DFT results

Formula; Case; Theory; Remark; ²⁷Al isotropic hyperfine coupling constant [MHz]; b(²⁷Al) = (A_∥ − A_iso)/2 [MHz]
α-Al2O3; Ta_i, charge +1, spin 1, about S6 symmetry, nucleus: Al with 6 O at 1.83 to 1.98 Å, 3.69 Å from the atom with the most spin, mean of 6 alike; DD-PBE0 on HSE06 geometries; the isotropic part lacks core polarization; 6.54; 0.60
2H-AlN; (Ga_Al–S_N) defect complex, charge 0, spin 1/2, about Cs symmetry, nucleus: Al with 4 N at 1.87 to 1.90 Å, 4.93 Å from the atom with the most spin, mean of 2 alike; r2SCAN on HSE06 geometries; the isotropic part lacks core polarization; 32.9; 1.27